According to DFT (r2SCAN), LiNbO3-type ZnSnO3 in R3c (under uniaxial strain of +4.5% in the [1-100] direction) has a lowest q = 0 optical phonon frequency ν_opt (minus sign if imaginary) of 105.1 cm⁻¹, a relative permittivity εr (electronic contribution, averaged over directions) of 4.429 and a static refractive index n(0) averaged over directions of 2.105.

According to PET-OMAD-S (machine-learned potential), InB4P4Sb in I-4 (remark: without LO-TO splitting) has an ω_max(Γ) of 711 cm⁻¹.